Computed values

* gallium interstitial close to the amorphous Al₂O₃/amorphous InGa₃Zn₂O₈ interface, 1.3 Å into the amorphous InGa3Zn2O8 from interface 1, bonded to 4 O at charge +3, bonded to 1 Ga + 3 O at charge +1: HSE (remark: one site in one model; includes a wider rearrangement of the stack; the defect moves or rebonds away from this site; not converged with the cell's size; an unsure charge correction; this method missed its lab check) effective correlation energy U (charge +2) -2.23 eV